First-principles data

formula	symmetry	theory	shifted charge neutrality level (CNL) relative to the CBM [eV]
zinc indium tin nitride ZnIn₂SnN₄	Pmn2₁, orthorhombic	derived from HSE06 and from an estimate of the branch point (r²SCAN)	0.69